DFT results

crystal, space group, method, density of states within about 0.2 eV of the Fermi energy [states/eV per atom], avg. Fermi velocity vF [10⁵ m/s]
Pd-Pt compound PdPt, R-3m, DFT (r2SCAN), 1.852, 3.394